First-principles data

We ran r²SCAN+D3(BJ) on HfSnS2Se2 (P3m1) (uniaxial [11-20] strain of -1.5%) and found that its average transverse strain is 0.327 %.
When ordered Mg0.5Zn0.5O (P-4m2) (under biaxial strain of -0.8% in the (110) plane) is calculated with rigid-ion Morse (force field), the cell volume per atom is 11.8 Å³ per atom.
We ran PBE on VMoC2 (vanadium molybdenum carbide) (P4/mmm) and found that its density of states within about 0.2 eV of the Fermi energy is 0.573 states/eV per atom and its average vF is 5.240 10⁵ m/s.
When Tl3Al3P3SbAs2 (P31m) (P = 2 GPa) is calculated with B3LYP, the calculated band gap is 1.19 eV.
When Li5TaO5 (lithium tantalum oxide) (C2/m) (uniaxial [100] strain of +0.8%) is calculated with optB88-vdW, the energy relative to the unstrained structure is 0.287 meV atom⁻¹ and the uniaxial stress (+ tensile, − compressive) is 1.139 GPa.
When HgZnPI (Pmm2) is calculated with GW (G0W0@PBE), the calculated band gap is 2.04 eV.
We ran PBE on HfTaPd2Si4 (hafnium tantalum palladium silicide) (Pm) (under biaxial strain of -1% in the (100) plane) and found that its density of states within about 0.2 eV of the Fermi energy is 0.339 states/eV per atom, its energy relative to the unstrained structure is 2.267 meV atom⁻¹ and its half-trace of the in-plane stress tensor (compression negative) is -2.208 GPa.
We ran r²SCAN on CoV2Se4 (cobalt vanadium selenide) (C2/m) and found that its cell volume per atom is 16.8 Å³ per atom.
When In5Ga3Se5S3 (Pm) ((001) plane strained biaxially by +3%, remaining dimensions unchanged) is calculated with r²SCAN+rVV10, the calculated band gap is 0.63 eV.
We ran PBE on a sheet of NbWS2Se2 (biaxially strained in plane by -1.6%) and found that its calculated band gap is 0.00 eV.
When NbTi3C4 (niobium titanium carbide) (R-3m) (under biaxial strain of -1% in the (0001) plane) is calculated with LDA, the a is 3.022 angstrom, the cell parameter along the c axis is 29.97 angstrom, the crystal density is 5.980 g cm⁻³, the mean nearest-neighbour distance is 2.139 angstrom, the shortest Ti–neighbor distance in the first coordination shell is 2.128 angstrom and the longest Ti–neighbour distance in the first coordination sphere is 2.143 angstrom.
We ran LDA on Sn8SiC (Imm2) (remark: without LO-TO splitting) and found that its highest optical phonon frequency at Γ is 375 cm⁻¹.